{"formula": "LaRh2Ge2", "sg": "I4/mmm", "xc": "GGA-PBEsol", "E_form [eV per atom]": -0.9}
{"formula": "Cs₄Au₃Ag", "sg": "Pmm2", "xc": "r²SCAN", "E_form [eV per atom]": -0.3}
{"formula": "Ca2SCl2", "sg": "P-3m1", "xc": "r2SCAN+D3(BJ)", "E_form [eV per atom]": -2.7}
{"formula": "TaW₂Ti₂", "sg": "I4/mmm", "xc": "GGA-PBEsol", "E_form [eV per atom]": 0.0}
{"formula": "BaSnWO₆", "sg": "P312", "xc": "GGA-PBEsol", "E_form [eV per atom]": -2.3}
{"formula": "Rh₃As₂", "sg": "P3̄m1", "xc": "r²SCAN", "E_form [eV per atom]": -0.4}
{"formula": "ordered CuIn₀.₅Ga₀.₅Se₂", "sg": "I4̄", "xc": "WC", "E_form [eV per atom]": -0.3}
{"formula": "Sn₃TiS₇Te", "sg": "P3m1", "xc": "PET-OMat-S (machine-learned potential)", "remark": "doubtful: it includes the strain energy of another functional's geometry", "E_form [eV per atom]": -0.5}
{"formula": "LiCd₂GaSe₄", "sg": "I4̄", "xc": "r²SCAN", "E_form [eV per atom]": -0.9}
{"formula": "HgZn₃OTe₃", "sg": "R3m", "xc": "r2SCAN+D3(BJ)-ATM", "E_form [eV per atom]": -0.4}
{"formula": "Ni₂B", "sg": "C2/m", "measured": "Ni2B (tetragonal, I4/mcm): formation enthalpy = -63.8 kJ/mol (298 K)", "xc": "r²SCAN", "E_form [eV per atom]": -0.3}
{"formula": "Ca₃Hf₂PbO₉", "sg": "P3̄m1", "xc": "r²SCAN", "E_form [eV per atom]": -2.9}
{"formula": "Ca2RhAgN", "sg": "P4/mmm", "xc": "SG4", "E_form [eV per atom]": -0.5}
{"formula": "In2S", "sg": "P-3m1", "xc": "GGA-PBEsol", "E_form [eV per atom]": -0.3}
{"formula": "KZnP", "sg": "P6₃/mmc", "xc": "SCAN", "E_form [eV per atom]": -0.6}
{"formula": "NaCaIrH6", "sg": "F-43m", "xc": "HSE", "E_form [eV per atom]": -0.6}
{"formula": "ordered Ba₀.₅Sr₁.₅Pd₂Ag", "sg": "C2", "xc": "GAM", "E_form [eV per atom]": -0.3}
{"formula": "Rb₃La₃S₃Te₂Se", "sg": "Cm", "xc": "SevenNet-0 (machine-learned potential)", "E_form [eV per atom]": -1.8}
{"formula": "Ba2LaSbO6", "sg": "Fm-3m", "xc": "optB88-vdW", "E_form [eV per atom]": -2.9}
{"formula": "Ca₂PdZnP₂", "sg": "P6̄m2", "xc": "MACE-MPA-0 (machine-learned potential)", "E_form [eV per atom]": -0.9}
{"formula": "Cs₂SrMnI₂Br₄", "sg": "I4/mmm", "xc": "GGA-PBEsol", "E_form [eV per atom]": -1.6}
{"formula": "HgSc₂SeTe₃", "sg": "P1", "xc": "HSE", "E_form [eV per atom]": -1.0}
{"formula": "LiScNiPb", "sg": "F-43m", "xc": "RPA@r2SCAN", "remark": "doubtful: it includes the strain energy of another functional's geometry", "E_form [eV per atom]": -0.5}
{"formula": "B4N2AsP", "sg": "Pm", "xc": "optPBE-vdW", "E_form [eV per atom]": -0.2}
{"formula": "Zr5NbC2N4", "sg": "Amm2", "xc": "optB86b-vdW", "remark": "doubtful: it includes the strain energy of another functional's geometry", "E_form [eV per atom]": -1.1}
{"formula": "Sc₂SiSe", "sg": "P4/mmm", "xc": "PET-OMat-S (machine-learned potential)", "E_form [eV per atom]": -1.2}
{"formula": "Pd2HgCu3", "sg": "P4/mmm", "xc": "optB86b-vdW", "E_form [eV per atom]": -0.1}
{"formula": "TlMgBiBr₆", "sg": "P312", "xc": "GGA-PBEsol", "E_form [eV per atom]": -1.1}
{"formula": "PtNiCuAl3", "sg": "P4mm", "xc": "PET-OMat-S (machine-learned potential)", "E_form [eV per atom]": -0.6}
{"formula": "Cs4KCuO2S", "sg": "P4/mmm", "xc": "GGA-PBEsol", "E_form [eV per atom]": -1.0}
{"formula": "ZrTa₂N", "sg": "P4/nmm", "xc": "DFT-LDA", "remark": "doubtful: it includes the strain energy of another functional's geometry", "E_form [eV per atom]": -1.0}
{"formula": "B₂Al₃P₂As₃", "sg": "R3m", "xc": "rSCAN", "E_form [eV per atom]": -0.3}